Calculated properties

When thermal atomic layer deposition of PtSi on the silicon-terminated PtSi(011) surface (lattice parameters b < a < c) from Pt(PF3)4 followed by SiHCl3 and then H2 (doses: 10 Pa for 2 s then 100 Pa for 10 s then 100 Pa for 10 s, with 5 s purges) is calculated with a mean-field microkinetic model on RPBE//rev-vdW-DF2 (worse than guessing on published processes) (remark: this model missed its lab check; growth from the precursor alone may be false; saturation is unsure, as dense layers rebuild the surface; no growth of PtSi; that may be false, as this functional puts deposition too far uphill), the net Pt deposition per ALD cycle at 400 °C is 0.00 atoms/nm² and the net Si deposition per ALD cycle at 400 °C is 0.00 atoms/nm².